Q: What does MVS give for C28H14O6 (space group P21/c, no. 14) (P = 8 GPa)?
A: The hole eff. mass (directional harmonic avg.) is 1.460 m_e.

Task: estimate the AM05 result for KAgC2N2 (space group R-3m).
Answer: hole eff. mass (directional harmonic avg.) 2.894 m_e

Task: estimate the r²SCAN result for Sc2CuAgO4 (space group C2/m) (at 3 GPa).
Answer: hole eff. mass (directional harmonic avg.) 1.312 m_e

Q: What does PBEsol give for In2Ga3P4Sb (space group Cm, no. 8) (using the In2Al3P4Sb cell parameters)?
A: The hole eff. mass (directional harmonic avg.) is 0.117 m_e.

Q: What does GFN1-xTB (tight binding) give for spinel silicon nitride (+0.8% axial strain in the [110] direction)?
A: The hole eff. mass (directional harmonic avg.) is 0.955 m_e, the strain energy is 0.817 meV per atom and the σ (uniaxial, tension positive) is 3.610 GPa.

Q: What does PBEsol give for Cu2TiS2Te (space group Imm2, no. 44) (remark: doubtful: the gap is so narrow that the bands may be inverted)?
A: The hole eff. mass (directional harmonic avg.) is 0.499 m_e.

Q: What does mTASK give for Pb2Hg2ZnTe5 (space group I-4m2) (on the lattice of Cd2Hg2ZnTe5) (remark: doubtful)?
A: The hole eff. mass (directional harmonic avg.) is 1.478 m_e.

Task: estimate the LDA result for Na3Sr3Sb2Bi (space group P-62m, no. 189).
Answer: hole eff. mass (directional harmonic avg.) 0.218 m_e

Q: What does r²SCAN give for Hf4ZrS6Se4 (space group P3m1, no. 156) (P = 2 GPa)?
A: The hole eff. mass (directional harmonic avg.) is 0.333 m_e.

Q: What does r²SCAN give for MgZnO2 (space group C2/m, no. 12) (P = 4 GPa)?
A: The hole eff. mass (directional harmonic avg.) is 1.060 m_e.

Q: What does PBEsol give for Si2CN4 (space group Aea2, no. 41) ((010) biaxial strain, ε = -3%) (remark: doubtful)?
A: The hole eff. mass (directional harmonic avg.) is 2.063 m_e.

Task: estimate the r²SCAN result for C20Cl14N4 (space group P-1, no. 2) (P = 3 GPa).
Answer: hole eff. mass (directional harmonic avg.) 3.153 m_e

Q: What does GAM give for hafnium orthosilicate (space group I41/amd, no. 141) (+0.5% axial strain in the [001] direction)?
A: The hole eff. mass (directional harmonic avg.) is 2.426 m_e, the strain energy is 0.243 meV per atom and the σ (uniaxial, tension positive) is 1.766 GPa.

Q: What does r²SCAN give for SrBi2O6 (space group P-31m, no. 162)?
A: The hole eff. mass (directional harmonic avg.) is 3.846 m_e.

Task: estimate the r²SCAN result for Sc2Te3 (space group R-3c).
Answer: hole eff. mass (directional harmonic avg.) 0.189 m_e

Task: estimate the PBEsol result for Sn2HfGe3Se12 (space group P1, no. 1) (remark: doubtful).
Answer: hole eff. mass (directional harmonic avg.) 0.547 m_e

Task: estimate the r²SCAN result for Ca9Te2SeC9 (space group P-62m).
Answer: hole eff. mass (directional harmonic avg.) 0.493 m_e

Q: What does WC give for PbBi2O6 (space group P-31m, no. 162) (remark: doubtful: the gap is so narrow that the bands may be inverted)?
A: The hole eff. mass (directional harmonic avg.) is 0.607 m_e.

Task: estimate the MVS result for GaBN2 (space group P3m1, no. 156) ((0001) biaxial strain, ε = +1%).
Answer: hole eff. mass (directional harmonic avg.) 0.711 m_e

Task: estimate the r²SCAN result for Mg4TiSnO8 (space group P-1, no. 2) ((001) biaxial strain, ε = -1.5%) (remark: doubtful).
Answer: hole eff. mass (directional harmonic avg.) 2.098 m_e

Q: What does PBEsol give for Li2AgF3 (space group P-3m1, no. 164) (remark: doubtful)?
A: The hole eff. mass (directional harmonic avg.) is 2.880 m_e.

Task: estimate the r²SCAN result for Cd3PbSe2Te2 (space group Fmm2, no. 42).
Answer: hole eff. mass (directional harmonic avg.) 0.782 m_e

Q: What does GLLB-SC give for Sr2CaB2Se6 (space group C2/m, no. 12)?
A: The hole eff. mass (directional harmonic avg.) is 0.685 m_e.

Experimentally, ZnGeP2 (I-42d) has a hole mass of 0.5 m_e (260 to 430 K, transport).
Task: estimate the PBEsol result for chalcopyrite ZnGeP2 (space group I-42d).
Answer: hole eff. mass (directional harmonic avg.) 0.201 m_e

Q: What does PBEsol give for Sc4TeSe5 (space group C2)?
A: The hole eff. mass (directional harmonic avg.) is 0.317 m_e.

Task: estimate the HSE06 result for europium diiodide (space group Pnma, no. 62).
Answer: hole eff. mass (directional harmonic avg.) 2.138 m_e and largest local spin magnetic moment μ_spin 6.963 Bohr magnetons

Q: What does TPSS give for marcasite iron(II) disulfide (space group Pnnm, no. 58)?
A: The hole eff. mass (directional harmonic avg.) is 0.834 m_e.

Q: What does MS1 give for SbGaO2S (space group P4mm, no. 99)?
A: The hole eff. mass (directional harmonic avg.) is 0.627 m_e.

Q: What does LDA give for PbSnS2 (space group Amm2) (+1% biaxial strain in the (001) plane, other dimensions held) (remark: doubtful)?
A: The hole eff. mass (directional harmonic avg.) is 0.163 m_e.

Q: What does PBEsol give for RbAu2PSe4 (space group I222, no. 23) ((001) biaxial strain, ε = +2.25%)?
A: The hole eff. mass (directional harmonic avg.) is 0.524 m_e, the strain energy is 4.161 meV per atom and the mean in-plane stress σ∥ (positive = tensile) is 1.046 GPa.

Task: estimate the r²SCAN result for MgHgZn4Te6 (space group P3m1, no. 156).
Answer: hole eff. mass (directional harmonic avg.) 0.292 m_e

Task: estimate the r²SCAN result for cesium hexafluoroaurate (space group R-3, no. 148) (remark: doubtful).
Answer: hole eff. mass (directional harmonic avg.) 6.725 m_e